Y2O3 (#167); TPSS (remark: doubtful: it includes the strain energy of another functional's geometry); relative energy vs. the Ia-3 polymorph: 47.19 meV atom⁻¹